{"compound": "Ba8RhPd2Ag", "space_group": "P2/m", "method": "DFT (r2SCAN)", "remark": "metallic, and in good metals electrons carry most of the heat", "ratio of bulk to shear moduli (K/G)": 2.12, "longitudinal wave velocity [km s⁻¹]": 2.55, "S-wave velocity VS [km s⁻¹]": 1.37, "average sound velocity [km s⁻¹]": 1.53, "ΘD [K]": 128, "κph,min [W m-1 K-1]": 0.23}
{"compound": "Ge5 N2 Sr6", "space_group": "#59", "method": "DFT (r2SCAN)", "remark": "metallic, and in good metals electrons carry most of the heat", "ratio of bulk to shear moduli (K/G)": 1.44, "longitudinal wave velocity [km s⁻¹]": 4.51, "S-wave velocity VS [km s⁻¹]": 2.71, "average sound velocity [km s⁻¹]": 3.00, "ΘD [K]": 304, "κph,min [W m-1 K-1]": 0.64}
{"compound": "Cu1 Ga3 Ti2", "space_group": "#8", "method": "DFT (r2SCAN)", "remark": "metallic, and in good metals electrons carry most of the heat", "ratio of bulk to shear moduli (K/G)": 1.67, "longitudinal wave velocity [km s⁻¹]": 5.80, "S-wave velocity VS [km s⁻¹]": 3.35, "average sound velocity [km s⁻¹]": 3.72, "ΘD [K]": 450, "κph,min [W m-1 K-1]": 1.2}
{"compound": "Ag1 Ge3 Ir4 La2", "space_group": "#115", "method": "DFT (r2SCAN)", "remark": "metallic, and in good metals electrons carry most of the heat", "ratio of bulk to shear moduli (K/G)": 3.35, "longitudinal wave velocity [km s⁻¹]": 4.26, "S-wave velocity VS [km s⁻¹]": 1.97, "average sound velocity [km s⁻¹]": 2.22, "ΘD [K]": 247, "κph,min [W m-1 K-1]": 0.64}